Simulation summary

CuAu-I GaAlAs2, K(Al), alloy with an ordered atomic arrangement / DD-RSH-CAM / zero phonon line (electron capture at charge -1) 0.95 eV / relaxation energy (electron capture at charge -1) 0.30 eV / mean phonon energy (electron capture at charge -1) 16 meV / lower bound on the Huang Rhys factor (electron capture at charge -1) 18.5 / classical barrier to nonradiative capture (electron capture at charge -1) 0.36 eV / emission peak if radiative (electron capture at charge -1) 0.65 eV
Ge4Se3S (P-1), interstitial Ru, an ordered alloy / DD-RSH-CAM (remark: a lower state may be missing; a charge may not be stable; this method missed its lab check on levels) / zero phonon line (electron capture at charge +1) 0.75 eV / relaxation energy (electron capture at charge +1) 0.25 eV / mean phonon energy (electron capture at charge +1) 21 meV / lower bound on the Huang Rhys factor (electron capture at charge +1) 12.0 / classical barrier to nonradiative capture (electron capture at charge +1) 0.24 eV / emission peak if radiative (electron capture at charge +1) 0.49 eV
MgAl2O4 spinel (Fd-3m), Zr on Al's site / DD-RSH-CAM (remark: this method missed its lab check on levels) / zero phonon line (hole capture at charge 0) 7.12 eV / relaxation energy (hole capture at charge 0) 1.30 eV / mean phonon energy (hole capture at charge 0) 81 meV / lower bound on the Huang Rhys factor (hole capture at charge 0) 16.0 / classical barrier to nonradiative capture (hole capture at charge 0) 6.48 eV / emission peak if radiative (hole capture at charge 0) 5.82 eV
MgZnSe2 (P-4m2, #115), Sn(Se), alloy with an ordered atomic arrangement / HSE06 / zero phonon line (electron capture at charge +1) 1.62 eV / relaxation energy (electron capture at charge +1) 0.61 eV / mean phonon energy (electron capture at charge +1) 22 meV / lower bound on the Huang Rhys factor (electron capture at charge +1) 27.7 / classical barrier to nonradiative capture (electron capture at charge +1) 0.42 eV / emission peak if radiative (electron capture at charge +1) 1.01 eV
diamond-cubic Ge (Fd-3m), Nb on Ge's site / r²SCAN with HSE06 band edges (remark: an unsure finite-size correction; this method missed its lab check on levels) / zero phonon line (electron capture at charge 0) 0.60 eV
BN (F-43m), Ce on B's site / r²SCAN with HSE06 band edges (remark: not converged with the cell's size; not checked against measurements) / zero phonon line (hole capture at charge 0) 3.91 eV / relaxation energy (hole capture at charge 0) 0.39 eV / mean phonon energy (hole capture at charge 0) 138 meV / lower bound on the Huang Rhys factor (hole capture at charge 0) 2.8 / classical barrier to nonradiative capture (hole capture at charge 0) 7.88 eV / emission width at 300 K (hole capture at charge 0) 0.55 eV
2H-molybdenum diselenide, Rh(Mo) / DD-RSH-CAM / zero phonon line (hole capture at charge -1) 0.91 eV / relaxation energy (hole capture at charge -1) 0.12 eV / mean phonon energy (hole capture at charge -1) 16 meV / lower bound on the Huang Rhys factor (hole capture at charge -1) 7.2 / classical barrier to nonradiative capture (hole capture at charge -1) 1.34 eV / emission peak if radiative (hole capture at charge -1) 0.79 eV
cristobalite-like germanium diselenide (I-42d, #122), P(i) / r²SCAN+rVV10 with HSE06 band edges (remark: a lower state may be missing; the guest may have taken a host atom's site) / zero phonon line (electron capture at charge +1) 1.21 eV / relaxation energy (electron capture at charge +1) 0.75 eV / mean phonon energy (electron capture at charge +1) 17 meV / classical barrier to nonradiative capture (electron capture at charge +1) 0.07 eV
InAlP2 (P-4m2, #115), Nb(Al) / r²SCAN with HSE06 band edges / zero phonon line (electron capture at charge +1) 1.39 eV / relaxation energy (electron capture at charge +1) 0.13 eV / mean phonon energy (electron capture at charge +1) 35 meV / lower bound on the Huang Rhys factor (electron capture at charge +1) 3.9 / classical barrier to nonradiative capture (electron capture at charge +1) 2.91 eV / emission width at 300 K (electron capture at charge +1) 0.21 eV
Cu2O (Pn-3m), Ti on Cu's site / r²SCAN with HSE06 band edges (remark: this method missed its lab check on levels) / zero phonon line (hole capture at charge 0) 1.16 eV / relaxation energy (hole capture at charge 0) 0.53 eV / classical barrier to nonradiative capture (hole capture at charge 0) 0.19 eV
Ge4SeS3 (P-1, #2), Cu(i), alloy with an ordered atomic arrangement / r²SCAN+rVV10 with HSE06 band edges (remark: a lower state may be missing) / zero phonon line (hole capture at charge -1) 0.96 eV / relaxation energy (hole capture at charge -1) 0.30 eV / mean phonon energy (hole capture at charge -1) 19 meV / lower bound on the Huang Rhys factor (hole capture at charge -1) 16.2 / classical barrier to nonradiative capture (hole capture at charge -1) 0.36 eV / emission width at 300 K (hole capture at charge -1) 0.30 eV
rutile magnesium fluoride, Br(F) / r²SCAN with HSE06 band edges / zero phonon line (electron capture at charge +1) 7.11 eV / relaxation energy (electron capture at charge +1) 1.38 eV / mean phonon energy (electron capture at charge +1) 58 meV / lower bound on the Huang Rhys factor (electron capture at charge +1) 23.9 / classical barrier to nonradiative capture (electron capture at charge +1) 5.97 eV / emission width at 300 K (electron capture at charge +1) 0.74 eV
MgZnO2 (Pmc2_1, #26), Ta(Zn), alloy with an ordered atomic arrangement / r²SCAN with HSE06 band edges (remark: a lower state may be missing; an unsure finite-size correction) / zero phonon line (hole capture at charge +1) 3.00 eV / relaxation energy (hole capture at charge +1) 0.66 eV / mean phonon energy (hole capture at charge +1) 53 meV / classical barrier to nonradiative capture (hole capture at charge +1) 2.05 eV / emission width at 300 K (hole capture at charge +1) 0.50 eV
HfZrO4 (HZO) (P2_1, #4), Rh(Zr), alloy with an ordered atomic arrangement / HSE06 / zero phonon line (hole capture at charge -2) 3.60 eV / relaxation energy (hole capture at charge -2) 1.46 eV / mean phonon energy (hole capture at charge -2) 50 meV / lower bound on the Huang Rhys factor (hole capture at charge -2) 29.0 / classical barrier to nonradiative capture (hole capture at charge -2) 0.79 eV / emission peak if radiative (hole capture at charge -2) 2.15 eV
cubic SrTiO3 (Pm-3m), Re on Ti's site / r²SCAN with HSE06 band edges (remark: a charge may not be stable) / zero phonon line (hole capture at charge +2) 2.08 eV / relaxation energy (hole capture at charge +2) 0.82 eV / mean phonon energy (hole capture at charge +2) 84 meV / lower bound on the Huang Rhys factor (hole capture at charge +2) 9.7 / classical barrier to nonradiative capture (hole capture at charge +2) 0.48 eV / emission width at 300 K (hole capture at charge +2) 0.64 eV
rock-salt lead selenide (Fm-3m, #225), Mo(i) / HSE06 (remark: a lower state may be missing; a charge may not be stable; this method missed its lab check on levels) / zero phonon line (hole capture at charge +2) 0.44 eV / relaxation energy (hole capture at charge +2) 0.28 eV / mean phonon energy (hole capture at charge +2) 11 meV / lower bound on the Huang Rhys factor (hole capture at charge +2) 25.1 / classical barrier to nonradiative capture (hole capture at charge +2) 0.02 eV